{"compound": "ordered CuGaSe1.5S0.5", "space_group": "C2", "method": "r²SCAN+rVV10", "net magnetic moment μ [μB/atom]": 0.0}
{"compound": "Ca3Al2Si4", "space_group": "P-62m", "method": "r²SCAN", "net magnetic moment μ [μB/atom]": 0.0}
{"compound": "lithium strontium nitride (LiSrN)", "space_group": "P-6m2", "method": "r²SCAN+rVV10", "net magnetic moment μ [μB/atom]": 0.0}
{"compound": "Li6NCl3", "space_group": "R-3", "method": "r²SCAN+D4", "net magnetic moment μ [μB/atom]": 0.0}
{"compound": "ScB (scandium monoboride)", "space_group": "R-3m", "method": "LDA", "net magnetic moment μ [μB/atom]": 0.0}
{"compound": "KPb2Se2Br", "space_group": "I4/mmm", "method": "optB86b-vdW", "net magnetic moment μ [μB/atom]": 0.0}
{"compound": "Zr2Nb5Zn", "space_group": "P4/mmm", "method": "r²SCAN", "net magnetic moment μ [μB/atom]": 0.0}
{"compound": "sodium thorium sulfide (NaTh2S6)", "space_group": "Pmm2", "method": "r²SCAN+rVV10", "net magnetic moment μ [μB/atom]": 0.0}
{"compound": "calcium magnesium tungsten oxide (Ca5MgW2O12)", "space_group": "R3", "method": "r²SCAN", "net magnetic moment μ [μB/atom]": 0.0}
{"compound": "intermetallic ZrNi2Al5", "space_group": "I4/mmm", "method": "r²SCAN", "net magnetic moment μ [μB/atom]": 0.0}
{"compound": "intermetallic LiCaMg", "space_group": "Cmcm", "method": "r²SCAN", "net magnetic moment μ [μB/atom]": 0.0}
{"compound": "calcium cadmium antimonide (CaCdSb2)", "space_group": "P2_1/m", "method": "r²SCAN+rVV10", "net magnetic moment μ [μB/atom]": 0.0}
{"compound": "Ca2CuPBr2", "space_group": "P6_3/mmc", "method": "r²SCAN+rVV10", "net magnetic moment μ [μB/atom]": 0.0}
{"compound": "magnesium beryllium fluoride (MgBe2F6)", "space_group": "P1", "method": "r²SCAN", "net magnetic moment μ [μB/atom]": 0.0}
{"compound": "rock-salt TiN", "space_group": "Fm-3m", "method": "GGA-PBEsol", "net magnetic moment μ [μB/atom]": 0.0}
{"compound": "lithium magnesium osmium hydride (LiMgOsH6)", "space_group": "P-4m2", "method": "r²SCAN", "remark": "the magnetic order is undecided", "net magnetic moment μ [μB/atom]": 0.0}